| formula | symmetry | case | method | computed max. energy gap near EF [eV] | computed E_gap (HOMO-LUMO) [eV] |
|---|---|---|---|---|---|
| KIBr2 | R-3m | neutral I-on-Br antisite, 28-atom cell | RS-DDH | 4.183 | 4.183 |